Simulation summary

| compound | case | method | remark | shortest bond length N-H [Å] | longest bond length N-H [Å] | bond length N-C [Å] | bond length N-Si (to the surface) [Å] | hydrogen-bond length from H to its acceptor (donated to O) [Å] | height above the adsorbate-free surface's top heavy atom [Å] |
|---|---|---|---|---|---|---|---|---|---|
| a-SiO2 with F coverage of 4.1 nm⁻² | N atom (bonded to 2 H and C, and to Si of the surface; donating an H bond to O) of intact adsorbed (3-aminopropyl)triethoxysilane, θ = 0.69 nm⁻² | r²SCAN+rVV10 | one small patch, and a learned potential made the glass; the surface is metastable, as it has a lower form | 1.02 | 1.03 | 1.50 | 2.01 | 1.91 | -1.3 |